AgAuO2 [P21/c]
functional: HSE06
calculated minimum direct band gap: 2.10 eV

Tl2Ca3Cl8 [R-3m]
functional: HSE06
calculated minimum direct band gap: 5.72 eV
bandgap calculated with spin–orbit coupling (SOC): 5.31 eV

zinc blende ZnS
functional: r2SCAN
calculated minimum direct band gap: 2.69 eV
experiment: band gap 3.66 eV (zincblende, 300 K)

MgAl2GeN4 [Pmn21]
functional: HSE06
calculated minimum direct band gap: 4.85 eV
bandgap calculated with spin–orbit coupling (SOC): 4.85 eV

K2LiAlP2 [Ibam]
functional: HSE06
calculated minimum direct band gap: 2.98 eV
mass per unit volume: 2.10 g/cc
decomposition energy (negative if stable): -71 meV per atom

K2Ti2O5 [C2/m]
functional: HSE06
calculated minimum direct band gap: 5.19 eV
mass per unit volume: 2.99 g/cc
decomposition energy (negative if stable): -15 meV per atom

Pb2TeO5 [C2/c]
functional: HSE06
calculated minimum direct band gap: 3.68 eV
bandgap calculated with spin–orbit coupling (SOC): 3.25 eV

RbAs [P212121]
functional: HSE06
calculated minimum direct band gap: 1.25 eV
bandgap calculated with spin–orbit coupling (SOC): 1.24 eV